{"compound": "AlSe", "space_group": "#186", "method": "PET-OMat-S+D3(BJ) (machine-learned potential)", "shear modulus (Hill average) [GPa]": 17.98, "Young's modulus (Hill average) [GPa]": 44.56, "elastic constant C11 [GPa]": 89.03, "elastic constant C12 [GPa]": 25.55, "elastic constant C13 [GPa]": 8.60, "elastic constant C33 [GPa]": 31.60}
{"compound": "kesterite-type Cu2ZnSiS4", "method": "PET-MAD-S 1.6 (machine-learned potential)", "shear modulus (Hill average) [GPa]": 32.95, "Young's modulus (Hill average) [GPa]": 86.91, "elastic constant C11 [GPa]": 106.2, "elastic constant C12 [GPa]": 65.69, "elastic constant C13 [GPa]": 67.18, "elastic constant C33 [GPa]": 106.7}
{"compound": "TaWIrPt5", "space_group": "Amm2", "system": "on the lattice of TaWIrCo5", "method": "PET-OMat-S (machine-learned potential)", "shear modulus (Hill average) [GPa]": 246.2, "Young's modulus (Hill average) [GPa]": 670.2, "Poisson's ratio (Hill average)": 0.361, "longitudinal speed of sound in a polycrystal [km/s]": 6.633, "transverse speed of sound in a polycrystal [km/s]": 3.095, "elastic Debye temperature [K]": 448.6}
{"compound": "Cu3NbS4", "space_group": "#121", "method": "PBEsol", "shear modulus (Hill average) [GPa]": 16.37, "Young's modulus (Hill average) [GPa]": 46.33, "elastic constant C11 [GPa]": 107.5, "elastic constant C12 [GPa]": 85.61, "elastic constant C13 [GPa]": 81.36}
{"compound": "Y2CrPt3Si4", "space_group": "#115", "method": "SevenNet-l3i5 (machine-learned potential)", "shear modulus (Hill average) [GPa]": 36.54, "Young's modulus (Hill average) [GPa]": 101.1, "elastic constant C11 [GPa]": 192.3, "elastic constant C12 [GPa]": 97.48, "elastic constant C13 [GPa]": 134.7, "elastic constant C33 [GPa]": 190.2}
{"compound": "Ti2CoMg", "space_group": "#216", "method": "PET-OMat-S (machine-learned potential)", "shear modulus (Hill average) [GPa]": 25.41, "Young's modulus (Hill average) [GPa]": 70.40, "elastic constant C11 [GPa]": 130.5, "elastic constant C12 [GPa]": 88.02, "elastic constant C44 [GPa]": 28.65, "Poisson's ratio (Hill average)": 0.385}
{"compound": "C8H6S2", "space_group": "#14", "method": "rVV10", "shear modulus (Hill average) [GPa]": 3.10, "Young's modulus (Hill average) [GPa]": 8.61, "Poisson's ratio (Hill average)": 0.387}
{"compound": "RbClF", "space_group": "#139", "method": "PBEsol", "shear modulus (Hill average) [GPa]": 9.11, "Young's modulus (Hill average) [GPa]": 23.98, "elastic constant C11 [GPa]": 33.52, "elastic constant C12 [GPa]": 15.66, "elastic constant C13 [GPa]": 10.00}
{"compound": "C6H18Si2Po", "space_group": "#15", "method": "PET-MAD-S 1.6+D3(BJ) (machine-learned potential)", "shear modulus (Hill average) [GPa]": 4.19, "Young's modulus (Hill average) [GPa]": 10.67, "Poisson's ratio (Hill average)": 0.272}
{"compound": "UGeS", "space_group": "#139", "method": "HSE06", "remark": "doubtful", "shear modulus (Hill average) [GPa]": 72.34, "Young's modulus (Hill average) [GPa]": 177.9, "elastic constant C11 [GPa]": 206.1, "elastic constant C12 [GPa]": 73.13, "elastic constant C13 [GPa]": 58.38, "elastic constant C33 [GPa]": 195.8}
{"compound": "TaTi5Co2", "space_group": "#115", "method": "EAM (force field)", "remark": "doubtful: the cell is unstable against strain in DFT", "shear modulus (Hill average) [GPa]": 36.37, "Young's modulus (Hill average) [GPa]": 99.09, "elastic constant C11 [GPa]": 244.2, "elastic constant C12 [GPa]": 57.57, "elastic constant C13 [GPa]": 56.77, "elastic constant C33 [GPa]": 248.6}
{"compound": "RbInP", "space_group": "C2/m", "method": "PET-MAD-S 1.6 (machine-learned potential)", "shear modulus (Hill average) [GPa]": 18.55, "Young's modulus (Hill average) [GPa]": 45.94, "Poisson's ratio (Hill average)": 0.238, "longitudinal speed of sound in a polycrystal [km/s]": 3.505, "transverse speed of sound in a polycrystal [km/s]": 2.054, "elastic Debye temperature [K]": 220.4}